Simulation summary

Q: What does HISS give for fluorite-type RaF2?
A: The computed minimum direct band gap is 9.062 eV.

Task: estimate the MACE-MPA-0 (machine-learned potential) result for a neutral vacant rhodium site in Rh4MgSr in F-43m, no. 216 (relative to the pure elements, supercell of 24 atoms).
Answer: formation energy 1.04 eV

Task: estimate the DFT (r2SCAN) result for Zr substituting for Lu in LuCuIn in P31m (1 in 9).
Answer: energy of substitution 0.50 eV

Q: What does rMS-RPBEl give for PtRh in R-3m, no. 166 (remark: doubtful: it includes the strain energy of another functional's geometry)?
A: The enthalpy of formation is -0.01 eV atom⁻¹.

Task: estimate the HSEsol result for a (010) film of ZnBeS2 (~7 Å thick ({110} of the parent cubic lattice), outermost S replaced by Te).
Answer: electron affinity (EA) 3.00 eV

Q: What does DFT (PBEsol) give for ScY4As5 in I4/m, no. 87?
A: The lowest zone-center optical phonon frequency (negative if imaginary) is 100.2 cm-1.

Task: estimate the hybrid DFT (HSE06) result for Ru3NiSr2Ge4 in C222, no. 21.
Answer: enthalpy of formation -0.58 eV atom⁻¹

Q: What does BEEF-vdW give for a (100) slab of Sr2As in I4/mmm, no. 139 (thickness t = 11.9 Å)?
A: The E_vac − EF is 2.71 eV.

Q: What does hybrid DFT (HSE06) give for HgCsFCl2 in P2_1/m, no. 11 (remark: doubtful: it includes the strain energy of another functional's geometry)?
A: The enthalpy of formation is -1.56 eV atom⁻¹.

Task: estimate the r2SCAN+rVV10 result for a (110) slab of L21 SnPd2Mn (thickness t = 8.9 Å).
Answer: net spin moment 1.14 μB per atom

Task: estimate the OFR2 result for TiNbSi4 in C2/m.
Answer: D(E) averaged from about 0.4 eV below to about 0.4 eV above EF 0.411 states/eV per atom

Task: estimate the hybrid DFT (HSE06) result for the (110) surface of Sr2Rh3Sb4 in Fmmm (10.3 Å film).
Answer: computed band gap 0.00 eV

Task: estimate the SevenNet-0 (machine-learned potential) result for Ga3NiCo2 in P-3m1, no. 164.
Answer: incompressibility 174 GPa

Task: estimate the hybrid DFT (HSE06) result for AuIn3Sr4N4 in I4mm, no. 107 (remark: doubtful: it includes the strain energy of another functional's geometry).
Answer: enthalpy of formation -0.38 eV atom⁻¹

Q: What does DFT (r2SCAN) give for a tantalum-on-vanadium substitution in V2Sr2O7 in C2/m, no. 12 (substitution level 1/6)?
A: The energy of substitution is -0.95 eV.

Q: What does hybrid DFT (HSE06) give for a neutral H vacancy (12-fold site) in Ba2CdH6 in I4/mmm (45-atom cell, from the pure elements) (remark: doubtful: it includes the strain energy of another functional's geometry)?
A: The formation energy is 1.12 eV.

Q: What does hybrid DFT (HSE06) give for Sn2Ge3C in Cm, no. 8?
A: The computed band gap is 0.00 eV.

Task: estimate the r2SCAN+D3(BJ)-ATM result for K substituting for Ba in BaRhIrSn2 in I-4m2 (1 in 5).
Answer: D(E) averaged from about 0.4 eV below to about 0.4 eV above EF 0.360 states/eV per atom

Task: estimate the MS0 result for a neutral Ru vacancy in RuPtNi2Al4 in P4mm (32-atom cell, from the pure elements) (remark: doubtful: it includes the strain energy of another functional's geometry).
Answer: formation energy 2.32 eV

Task: estimate the DFT (r2SCAN) result for a bismuth-on-indium substitution (next to 2 Sb and 4 Se) in In2SbSe in P4/mmm, no. 123 (substitution level 1/16).
Answer: D(E) averaged from about 0.4 eV below to about 0.4 eV above EF 0.303 states/eV per atom

Task: estimate the DFT (r2SCAN) result for Y2CuAl3 in P3m1.
Answer: length of lattice vector a 4.446 Å and c lattice constant 7.229 Å

Task: estimate the DFT (r2SCAN) result for ordered FrCl0.4I0.6 in C2/m, no. 12.
Answer: electron effective mass 0.34 m₀

Task: estimate the PET-MAD-S 1.6 (machine-learned potential) result for As substituting for Sb (site 3 of 3) in La2Ir3AgSb4 in C222 (1 in 12).
Answer: energy of substitution -0.19 eV

Task: estimate the r2SCAN+D3(BJ)+SOC result for a selenium-on-nitrogen substitution in MoTaN in P4/nmm, no. 129 (substitution level 1/8).
Answer: D(E) averaged from about 0.4 eV below to about 0.4 eV above EF 0.265 states/eV per atom